Calculated properties

r2SCAN+rVV10 predicts that C$_7$H$_{10}$N$_2$O$_5$ (P2$_1$) has a ΔH$_f$ of -0.47 eV/atom.
r²SCAN gives BaZn$_3$Ge$_2$ (C2/m) a ΔH$_f$ of -0.30 eV/atom.
r²SCAN predicts that W3Mo3Al2 (R32) has a ΔH$_f$ of -0.17 eV/atom.
r2SCAN+rVV10 predicts that Sr$_4$BiS$_2$ (Cmcm) has a ΔH$_f$ of -1.77 eV/atom.
r²SCAN gives Sc$_3$RuRh$_2$Ge$_3$ (Amm2) a ΔH$_f$ of -0.98 eV/atom.
r²SCAN gives Na$_2$LaIrO$_6$ (P2$_1$/c) a ΔH$_f$ of -1.76 eV/atom.
r²SCAN predicts that Ni$_7$Pt$_5$ (Pmmm) has a ΔH$_f$ of -0.08 eV/atom.
r2SCAN+rVV10 predicts that Na$_3$ReCl$_7$ (Cm) has a ΔH$_f$ of -1.54 eV/atom.
r2SCAN+rVV10 gives Na3BiO(OH)4·2H2O (P-1) a ΔH$_f$ of -1.33 eV/atom.
r2SCAN+rVV10 predicts that TlMnSbSe$_3$ (P2$_1$/m) has a ΔH$_f$ of -0.54 eV/atom.
r2SCAN+rVV10 predicts that C$_{10}$H$_{26}$Cl$_2$MgN$_6$O$_8$ (P$\bar{1}$) has a ΔH$_f$ of -0.67 eV/atom.
r²SCAN predicts that CaCu$_4$Sn$_2$ (I4/mcm) has a ΔH$_f$ of -0.22 eV/atom.
r²SCAN gives LaNiCuZn$_2$ (Imm2) a ΔH$_f$ of -0.25 eV/atom.
r²SCAN gives Na$_4$Mn$_3$TiS$_8$ (R$\bar{3}$m) a ΔH$_f$ of -1.26 eV/atom.
r²SCAN predicts that BaAuZn (C2/m) has a ΔH$_f$ of -0.55 eV/atom.
r²SCAN predicts that Cs$_2$PuO$_2$(OH)$_2$ (P$\bar{1}$) has a ΔH$_f$ of -2.04 eV/atom.